Crystal, Symmetry, Case, Theory, Computed bandgap [eV]
orthorhombic Hf2WC2N, Imm2, -, DFT-PBEsol, 0.00
orthorhombic Mn2BiSb3, Fmm2, at the lattice parameters of Ti2BiSb3, DFT-r2SCAN, 0.00